Simulation summary

Formula; Symmetry; Case; Functional; Remark; Result
C overlayer of adatoms on Si-terminated Mo5Si3(110); -; A = 1.01 nm²; optB88-vdW//rev-vdW-DF2; not checked against measurements; mean formation energy per adsorbate (1.0 per nm², against CH4(g) and H2(g)) 2.11 eV
reaction of adsorbed Al(CH3)3Cl with adsorbed RuCl3 to form adsorbed Al(CH3)2Cl and Ru(CH3)Cl3 on Ru(0001); -; -; rev-vdW-DF2; "this method missed its lab check; a bond is so stretched that an adsorbate may be little more than its pieces; the barrier may be far too high, as the path may not begin at the reactant's lowest pose; the path may not begin at the reactant's pose; only an estimate, as no saddle converged"; activation barrier from the separately adsorbed reactants 1.52 eV
V(NEtMe)4 adsorbed on α-cristobalite SiO2(101) with 4.9 single silanols per nm²; -; molecular adsorbate, areal density 0.61 nm⁻²; rev-vdW-DF2//r2SCAN+rVV10; the same calculation in r2SCAN+rVV10 missed its lab check; adsorption energy (negative if bound) -0.95 eV
B1 MgO; -; La replacing Mg, defects of charge +1 at 1×10²⁰ cm⁻³, 300 K, single-mode relaxation time approximation, no scattering by free electrons or holes; PBEsol (partly with r2SCAN force constants) + T-matrix and Boltzmann transport; "the same calculation in r2SCAN missed its lab check on dopants that give free carriers; the defect's scattering is probably a little low"; "phonon frequency (below which 50% of the heat is carried) 6.2 THz; phonon mean free path (below which 50% of the heat is carried) 19 nm"
an isolated pair of neutral C and Rh atoms; -; lowest electronic state found, positive if the Rh end is positive; scalar-relativistic r2SCAN; -; "dipole moment (0.45 Å apart) -0.73 D; dipole moment (0.5 Å apart) -1.18 D; dipole moment (0.6 Å apart) -4.79 D; dipole moment (0.7 Å apart) -2.43 D; dipole moment (0.8 Å apart) -2.03 D; dipole moment (0.9 Å apart) -1.64 D"
amorphous oxide with a metal composition of In:Ga:Zn = 1:1:4; -; O atom (neighbours Ga at 1.86 Å (which has 4 O), Ga at 1.87 Å (4 O), Zn at 1.89 Å (4 O)), pristine structure from quench run 3; r2SCAN ΔSCF; "not checked against measurements; a learned potential made the glass"; core-level O 1s binding-energy shift (relative to its element's mean in the defect-free film) 0.78 eV
amorphous oxide with a metal composition of In:Ga:Zn = 2:1:1; -; "H atom (of a hydroxyl; nearest O at 0.977 and 2.00 Å; its O has In at 2.18 Å (which has 5 O), In at 2.28 Å (6 O), In at 2.38 Å (5 O)) at interstitial H (charge +1; as a hydroxyl; nearest metals In at 2.6 Å, Ga at 2.6 Å, In at 2.7 Å, Ga at 2.8 Å and In at 2.8 Å)"; HSE06 on r2SCAN geometries; "such values missed their lab check, which had only other elements; a learned potential made the glass"; "quadrupole coupling C_Q of ²H 0.263 MHz; field-gradient asymmetry η 0.04"
free-standing (111) slab of polar orthorhombic (Pca21) ZrO2 with 10 cation layers; -; polar axis ∥ c, H2O adsorbed on both sides (4 per side per 46 Å² cell), the positive side losing 1 H⁺ per cell to the negative side; r2SCAN+rVV10; not checked against measurements; "effective coordination number in cation layer 1 (counted from the polarization's positive face) 6.9; effective coordination number in cation layer 2 (counted from the polarization's positive face) 6.7; effective coordination number in cation layer 3 (counted from the polarization's positive face) 6.8; effective coordination number in cation layer 4 (counted from the polarization's positive face) 6.8; effective coordination number in cation layer 5 (counted from the polarization's positive face) 6.8; effective coordination number in cation layer 6 (counted from the polarization's positive face) 6.8"
cassiterite (SnO2); -; Mg replacing Sn, charge 0, spin 1, about C2v symmetry, nucleus: O with 2 Sn at 2.03 Å and 1 Mg at 2.07 Å, 2.89 Å from the atom with the most spin, mean of 2 alike; r2SCAN on HSE06 geometries; in a test radical the isotropic part was over 25% off the all-electron value; "isotropic ¹⁷O hyperfine coupling a -5.41 MHz; axial ¹⁷O hyperfine coupling b (A∥ = a + 2b) -4.89 MHz"
otherwise H-covered Si(110); -; reaction SiHCl3(g) → SiHCl2* + Cl* (dissociative adsorption) at two bonded surface atoms (bare Ge and bare Ge), 1.25 nm² cell; r2SCAN+rVV10; not checked against measurements; "adsorption energy before reaction (negative if bound) -0.37 eV; reaction energy (from the separated reactants to the product) -1.63 eV"
a-GaZnO (Ga:Zn = 1:2); -; "Zn atom (bonded to 4 O; 3.71 Å from the defect) at an O vacancy (charge 0; the missing O was bonded to 2 Ga and 2 Zn; nearest metals Ga at 1.6 Å, Ga at 1.7 Å, Zn at 2.6 Å, Zn at 2.8 Å and Zn at 3.3 Å)"; r²SCAN; "not checked against measurements; a learned potential made the glass; includes a lasting rearrangement of the glass; with the core hole its sign may differ"; "initial-state Zn 1s binding-energy shift (relative to its element's mean in the defect-free film) -0.44 eV; initial-state Zn 1s binding-energy shift (relative to the same atom without the defect) -0.14 eV"
the aqueous cleavage of the Sn-O bond of Sn(OH)3-OSn(OH)3 (a cluster model of SnO2) by acid hydrolysis with H3O⁺; -; 4 further explicit waters, etchant at 1 mol/L, hydrolysis; PBE0-D3(BJ)/SMD//B3LYP-D4; "this method missed its lab check; the change with temperature is unreliable; the metal has fewer neighbors than in many solids, so may react far more easily than its film; the metal may hold too few waters; ωB97M-V's barriers on metals are below measured ones; forms with a further bridge, which can be much lower, were left out"; "log10 of the Eyring rate per bond in s⁻¹ (80 °C, 1 mol/L of etchant) 6.8; log10 of the Eyring rate per bond in s⁻¹ (160 °C, 1 mol/L of etchant) 7.9"
regular C-C bond with added O near the interface of SiO2 on the polar faces of 4H-SiC (model 4); -; in the 4H-SiC, 1.1 Å away from interface 1 with SiO2, Si face (0001); HISS; "one site in one model; a metastable level in HSE06; the passivant doesn't stay bonded at the defect; the defect moves or rebonds away from this site; includes a wider rearrangement of the stack; the same calculation in HSE06 missed its lab check"; "transition level above valence band of 4H-SiC (+2/+1) 1.15 eV; transition level above valence band of 4H-SiC (+1/0) 1.23 eV"
dissociation of adsorbed CH3C(CH2)NH2 into CH2C(CH2)NH2* and H* on Si-terminated CoSi2(111); -; -; harmonic transition-state theory on RPBE//rev-vdW-DF2; -; "log10 of the forward rate constant in s⁻¹ (200 °C) 4.4; log10 of the forward rate constant in s⁻¹ (300 °C) 5.9; log10 of the forward rate constant in s⁻¹ (400 °C) 6.9; log10 of the backward rate constant in s⁻¹ (300 °C, per site at unit coverages) 7.3; log10 of the reaction probability per collision from the gas (300 °C) -8.7"
clean C54-TiSi2(001); -; "surface Ti atom (bonded to H and 8 Si, and to Ge of the adsorbate; level with the adsorbate-free surface's top heavy atom) beside reacted GeH4 (split into GeH3 (on Si and Ti) and H (on Si and Ti)), adsorbed at an areal density of 0.64/nm²"; PBEsol ΔSCF on r2SCAN+rVV10 geometries; "its lab check passed, but had no case like this; the thin slab distorts; the surface is metastable, as it has a lower form; its calibration, in a metal, may not carry over; other products may be lower"; core-level Ti 2p3/2 binding energy (from the Fermi level, calibrated to one measured line) 453.70 eV
one Ni atom on a free-standing trigonal-prismatic (1H) MoS2 monolayer lacking one S atom in the upper face and the S atom directly beneath it; -; at its landing site; r2SCAN+rVV10; -; "Bader charge of Ni 0.03 e; Hirshfeld moment of Ni 0.00 μB; net spin moment 0 μB; shortest Ni-Mo distance 2.47 Å"
S solute at the CSL-matched Cu(111)‖Ru(0001) interface; -; substituting on the most open Cu site, one solute atom per 0.72 nm², matched at 13:12 surface cells, rotated by 16.1°, Ru strained by -2.7% and -2.7%; r²SCAN; "not checked against measurements; an idealized interface, with no sites tried inside the Ru"; segregation energy from a substitutional site in bulk Cu (negative if bound) -0.54 eV
gaseous 1,3-diisopropyltriazene (Htriaz); -; "C atom (bonded to H, N and 2 C; C-N 1.47 Å, C-C 1.52 Å), isolated molecule"; r2SCAN on r2SCAN+rVV10 geometries; -; "Bader charge of C (ground state) 0.35 e; Bader charge of C (with the core hole, counting its charge) -0.76 e"
the gas-phase dissociation AlMe2(iBu) → AlMe2 + iBu; -; -; B2GP-PLYP-D3(BJ)//ωB97X-D3(BJ); not checked against measurements; bond dissociation energy at 0 K 3.30 eV
amorphous oxide with a metal composition of In:Ga:Zn = 3:2:1; -; "Ga atom (bonded to 4 O; 2.83 Å from the defect) at an O vacancy (charge 0; the missing O was bonded to 2 In and 1 Zn; nearest metals In at 1.6 Å, In at 2.3 Å, Ga at 2.8 Å, Zn at 2.9 Å and Ga at 3.4 Å)"; HSE06 on r2SCAN geometries; "such values missed their lab check; a learned potential made the glass"; quadrupole coupling C_Q of ⁷¹Ga -18.1 MHz
β-Si3N4(0001) with 6.0 × 10¹⁴ cm⁻² OH and 6.0 × 10¹⁴ cm⁻² NH; -; reaction N-H* + Hf(OtBu)4 → N-Hf(OtBu)3* + tBuOH (Hf(OtBu)4 = tetrakis(tert-butoxo)hafnium), supercell area of 1.50 nm²; r2SCAN+rVV10; the slab has a lower form; "Bader charge of the reacting H atom at the transition state 0.57 e; Bader charge of the reacting Hf atom at the transition state 2.67 e; Bader charge of the reacting O atom at the transition state -1.20 e"
the reaction Ni(tmeda)* → Ni* + tmeda* on Ni-terminated δ-Ni2Si(100) (axes b < a < c); -; tmeda: tetramethylethylenediamine; rev-vdW-DF2; -; "Ni-N distance in the transition state (breaking bond) 3.72 Å; magnitude of the transition state's imaginary frequency (rigid slab) 65 cm-1; net Bader charge on the adsorbate in the transition state -0.06 e; zero-point correction to the forward barrier -0.07 eV"
isolated neutral Ag–In atom pair; -; lowest-energy state found, with respect to the isolated atoms; scalar-relativistic LDA; not checked against measurements; "interaction energy (1.4 Å apart) 44.89 eV; interaction energy (1.5 Å apart) 28.19 eV; interaction energy (1.6 Å apart) 17.16 eV; interaction energy (1.8 Å apart) 5.331 eV; interaction energy (2 Å apart) 0.339 eV; interaction energy (2.2 Å apart) -1.703 eV"
the aqueous cleavage of the Si-Si bond of Si(OSiH3)2(SiH3)-SiH3 (a cluster model of silicon under its native oxide) by HF; -; 3 further explicit waters, etchant at 1 mol/L, an alternative to the lowest path found, associative path; ωB97M-V/SMD//B3LYP-D4; this method missed its lab check; Gibbs energy barrier at 25 °C (largest rise from the reactants or any minimum reached first) 85.7 kJ/mol
gas-phase dissociative ionization e⁻ + ZnCpCl → ZnCp⁺ + Cl + 2 e⁻; -; -; PBE0-D3(BJ)//ωB97X-D3(BJ); not checked against measurements; thermochemical threshold energy at 0 K 11.87 eV
diamond-cubic Ge; No. 227; substitutional I impurity; HSE; this method missed its lab check; lowest stable charge 0.00 e
InGaZnO4:Si (R3m) at a doping concentration of 4.9×10²⁰ cm⁻³ (4% of In replaced); -; crystalline, Ga and Zn in distinct layers, ordered neutral dopants, lattice constants fixed at pristine r2SCAN values, SOC neglected; r²SCAN; not checked against measurements; "Fermi level above the conduction band edge (undoped host with as many electrons in rigid bands) 0.788 eV; density of states at the Fermi level (undoped host with as many electrons in rigid bands) 1.1e+21 per eV per cm³"
AlH2(CH2CHCH2) on the mixed aluminum/nickel-terminated NiAl (110) surface; -; -; optB88-vdW//rev-vdW-DF2; the same calculation in rev-vdW-DF2 missed its lab check on binding energies; "harmonic free energy of adsorption at 10 Pa (200 °C) -0.72 eV; harmonic free energy of adsorption at 10 Pa (300 °C) -0.44 eV; harmonic free energy of adsorption at 10 Pa (400 °C) -0.17 eV"
ZnGaInO4; No. 10; Se replacing O, ordered-cation cell, O site, neighbours 2 Ga + 2 Zn, d_avg = 2.03 Å, M = 1 μB (q = +3), M = 0 μB (q = +2), metastable at q = +3; HISS; "one charge is never the lowest (negative U); this method missed its lab check"; "transition level above valence band (+3/+2) 0.31 eV; transition level below conduction band (+3/+2) 3.74 eV"
interstitial Ni in amorphous Si3N4; -; charge state 0, averaged over the lowest-energy site in each cell; PBEsol on r2SCAN geometries; "not checked against measurements; a learned potential made the glass; the guest binds to a flaw of the glass in some cells; this method may prefer other sites"; "solution energy (against bulk Ni) 1.07 eV; solution energy (against a free Ni atom) -4.39 eV"
amorphous Ga2O3; -; "O atom (bonded to 3 Ga; 3.95 Å from the defect) at interstitial H (charge -1; as a hydroxyl; nearest metals Ga at 2.4 Å, Ga at 2.7 Å, Ga at 2.8 Å, Ga at 2.9 Å and Ga at 3.1 Å)"; r²SCAN; "such values missed their lab check; a learned potential made the glass; metals trap two of the electrons, and in HSE06 such forms are almost never as stable as charge +1"; "quadrupole coupling C_Q of ¹⁷O 5.14 MHz; field-gradient asymmetry η 0.52"
the reaction BF3* → BF2* + F* on Rh(111); -; -; harmonic transition-state theory on RPBE//rev-vdW-DF2; -; "log10 of the backward rate constant in s⁻¹ (300 °C, per site at unit coverages) 10.6; log10 of the reaction probability per collision from the gas (300 °C) -16.2"